Compound	Space group	Functional	Fractional change in magnetic moment per fractional change in volume	Inverse volume compressibility [GPa]
tetragonal CrPd6Au	P4/mmm, no. 123	DFT-r2SCAN	0.73	172
orthorhombic Ni5Si	Cmmm, no. 65	DFT-r2SCAN	2.31	227
La2CoAg	P21/m	DFT-r2SCAN	2.94	43.6
monoclinic Fe2RhPt2	C2/m, no. 12	DFT-r2SCAN	0.39	222
rhombohedral SrNi2Ir	R-3m, no. 166	DFT-r2SCAN	2.53	86.8
hexagonal CaFe2Ni3	P6/mmm, no. 191	DFT-r2SCAN	0.42	125
orthorhombic MgTi2	Cmcm, no. 63	DFT-r2SCAN	2.07	76.8
LaSc5In4	P4/mmm	DFT-r2SCAN	-0.36	58.8
MgCrIr2	P4/mmm	DFT-r2SCAN	0.80	192
monoclinic Cu3O4	P21/c, no. 14	DFT-r2SCAN	-2.82	85.5
WCoNi4	C2/m	DFT-r2SCAN	0.84	246
monoclinic MnPd8Cu2	C2/m, no. 12	DFT-r2SCAN	0.24	171